DFT results

r2SCAN+rVV10 shifted to the HSE06 gap predicts that Cu$_{2}$InGaTe$_{2}$Se$_{2}$ (No. 5) has a computed absorption onset relative to the band gap of 0.05 eV, a direct absorption onset at α = 10 μm⁻¹ of 2.12 eV, a direct-transition absorption coefficient α(589 nm) of 9.7 per μm and an ideal PCE at 0.5 μm absorber thickness (direct transitions only) of 29.5 %.
r2SCAN meta-GGA gives YCuS$_{2}$ (No. 156) a valence-band hole effective mass within the ab plane of 0.64 m₀ and a hole effective mass along c of 1.2 m₀.
r2SCAN meta-GGA predicts that LaSc5Rh4 (P4/mmm) has a width of the hyperbolic region of 0.00 eV and a mean ε2 over 800–2500 nm (interband only, no Drude term) of 47.
r2SCAN meta-GGA gives Cu$_{3}$GeS$_{4}$ (No. 31) a band center ε_3p − E$_{F}$ of occupied S states of -3.94 eV.